Calculated properties

[r2SCAN+rVV10] isolated ZnO(10-10) slab of 6 cation planes built from the P6_3mc wurtzite phase, in-plane lattice relaxed, with areas as cut, bare (remark: not checked against measurements): γ_surf (mean of both faces) = 1.28 J m⁻², formation energy E_f with respect to bulk wurtzite (P63mc) = 223.7 meV per cation, abs. face-to-face vacuum-level offset = 0.00 eV
[HSE06 on r2SCAN+rVV10 geometries] substrate-free HfO2 film 6 cation layers thick, cut parallel to the (001) plane of the monoclinic P21/c crystal, bare (remark: not checked against measurements): γ_surf (mean of both faces) = 1.61 J m⁻², ΔE vs. bulk monoclinic (P21/c) = 442.1 meV per cation, abs. face-to-face vacuum-level offset = 0.00 eV